First-principles data

Compound  Symmetry  Case  Functional  Remark  Result
rocksalt magnesium oxide  -  Sc incorporated on the Mg sublattice, charge 0, spin 1/2, about D4h symmetry, nucleus: O with 6 Mg at 2.10 to 2.11 Å, 3.64 Å from the atom with the most spin, mean of 8 alike  r2SCAN on HSE06 geometries  a mean over unlike nuclei or directions; another electronic state than HSE06's; not a gapped ground state in this method  ¹⁷O quadrupolar coupling constant C_Q 0.09 MHz; net unpaired spin inside the atomic Voronoi polyhedron 0.002 electrons
hexagonal La2O3  P-3m1  Fe on La's site, charge +3, spin 2, about C1 symmetry, nucleus: O with 1 Fe at 1.71 Å and 3 La at 2.63 to 2.87 Å, 1.71 Å from the atom with the most spin  r2SCAN on HSE06 geometries  this charge is never the stable one; a lower, rearranged state exists  ¹⁷O quadrupolar coupling constant C_Q -5.26 MHz; net unpaired spin inside the atomic Voronoi polyhedron 0.204 electrons
monoclinic HfO2  P21/c  interstitial Ag, charge 0, spin 1/2, about C1 symmetry, nucleus: O with 3 Hf at 2.15 to 2.16 Å and 1 Ag at 2.18 Å, 2.18 Å from the atom with the most spin  r2SCAN on HSE06 geometries  this charge is never the stable one; the sign means little, as η is near 1  ¹⁷O quadrupolar coupling constant C_Q 1.55 MHz
low quartz (silica)  -  complex formed by F incorporated on the O sublattice and Zr incorporated on the Si sublattice, charge 0, spin 1/2, about C1 symmetry, nucleus: O with 1 Si at 1.60 Å and 1 Zr at 1.93 Å, 1.93 Å from the atom with the most spin  r2SCAN on HSE06 geometries  this charge is never the stable one  ¹⁷O quadrupolar coupling constant C_Q -2.15 MHz; net unpaired spin inside the atomic Voronoi polyhedron 0.020 electrons
zircon-type hafnium silicate  -  complex formed by F incorporated on the O sublattice and P incorporated on the Si sublattice, charge -1, spin 1/2, about C1 symmetry, nucleus: O with 1 Si at 1.66 Å and 2 Hf at 2.11 to 2.12 Å, 2.71 Å from the atom with the most spin  r2SCAN on HSE06 geometries  this charge is never the stable one  ¹⁷O quadrupolar coupling constant C_Q -2.28 MHz; net unpaired spin inside the atomic Voronoi polyhedron 0.011 electrons
cubic Y2O3  Ia-3  Bi on Y's site, charge +1, spin 1/2, on the Y site with 6 O at a mean 2.28 Å, about S6 symmetry, nucleus: O with 1 Bi at 2.26 Å and 3 Y at 2.29 to 2.37 Å, 2.26 Å from the atom with the most spin, mean of 6 alike  r2SCAN on HSE06 geometries  this charge is never the stable one  ¹⁷O quadrupolar coupling constant C_Q -4.17 MHz; net unpaired spin inside the atomic Voronoi polyhedron 0.121 electrons
alpha-alumina  -  Ru incorporated on the Al sublattice, charge +1, spin 1, about C1 symmetry, nucleus: O with 3 Al at 1.89 to 2.06 Å and 1 Ru at 1.98 Å, 1.98 Å from the atom with the most spin  r2SCAN on HSE06 geometries  -  ¹⁷O quadrupolar coupling constant C_Q -3.04 MHz; net unpaired spin inside the atomic Voronoi polyhedron 0.062 electrons
HfZrO4 (HZO)  Pc  complex formed by Ti incorporated on the Hf sublattice and interstitial H, polar orthorhombic phase, Hf and Zr in alternate (001) planes, charge -3, spin 1, about C1 symmetry, nucleus: O with 2 Zr at 2.05 to 2.33 Å, 1 H at 2.15 Å, 1 Hf at 2.17 Å and 1 Ti at 2.26 Å, 2.26 Å from the atom with the most spin  r2SCAN on HSE06 geometries  -  ¹⁷O quadrupolar coupling constant C_Q 0.70 MHz; net unpaired spin inside the atomic Voronoi polyhedron 0.025 electrons